Ga4Al2N5P (P3m1) | DFT (PBE) | atomic volume: 12.6 Å3/atom
NaTaS3 (R3m), at a pressure of 2 GPa | r2SCAN meta-GGA | unit-cell edge length a: 6.749 Å | unit-cell parameter c: 8.455 Å | volumetric mass density: 4.483 g/cm^3 | nearest-neighbor distance averaged over all atoms: 2.438 Å | minimum nearest-neighbour distance for Ta: 2.266 Å
VWO5 (Pmn21), (001) plane strained biaxially by -2.4% | MACE-MPA-0 (machine-learned potential) | energy difference ΔE with respect to the unstrained lattice: 15.35 meV atom⁻¹ | mean in-plane normal stress in the tension-positive convention: -8.059 GPa
MgCdSeTe (Pmm2) | MS2 | electron effective mass: 0.16 m₀
cobalt monosilicide (F-43m) | TPSS | average DOS within approximately ±0.2 eV of the Fermi level: 0.474 states/eV per atom | ⟨vF⟩: 6.011 10⁵ m/s
Al2O3 (R3m) | PBE+D3(BJ) | ΔE relative to R-3c: 107.2 meV atom⁻¹
Sn5Ge7 (C2) | MACE-MPA-0 (machine-learned potential) | Debye temperature from elastic wave velocities: 186.4 K
tungsten(IV) selenide, two-dimensional (2D) nanosheet | HSE06@PBE | calculated VBM–CBM gap: 2.09 eV